Calculated properties

OH-terminated amorphous SiO2 (4.1 OH nm⁻²), reaction O-[C3H9Si]* + HfI4 → O-HfI3* + [C3H9Si]I at a full inhibitor layer of (dimethylamino)trimethylsilane (bound by SiMe3(NMe2) + H* → SiC3H9* + C2H7N; 2.8 per nm²), less one molecule per cell,, supercell area of 1.45 nm²
functional: r2SCAN+rVV10
remark: an unconfirmed saddle; one patch of a glass that a learned potential made; the slab has a lower form
length of the reacting Si–I bond in the transition-state structure: 3.43 Å
length of the reacting Hf–O bond in the transition-state structure: 2.09 Å
length of the reacting Si–O bond in the transition-state structure: 2.41 Å
length of the reacting Hf–I bond in the transition-state structure: 2.84 Å

OH-terminated amorphous HfO2 (6.7 OH nm⁻²), reaction O-[C4H12NSi]* + HfI4 → O-HfI3* + [C4H12NSi]I at a full inhibitor layer of bis(dimethylamino)dimethylsilane (bound by SiMe2(NMe2)2 + H* → SiC4H12N* + C2H7N; 1.7 per nm²), less one molecule per cell,, supercell area of 1.19 nm²
functional: r2SCAN+rVV10
remark: one patch of a glass that a learned potential made
length of the reacting Si–I bond in the transition-state structure: 3.53 Å
length of the reacting Hf–O bond in the transition-state structure: 1.94 Å
length of the reacting Si–O bond in the transition-state structure: 2.77 Å
length of the reacting Hf–I bond in the transition-state structure: 2.89 Å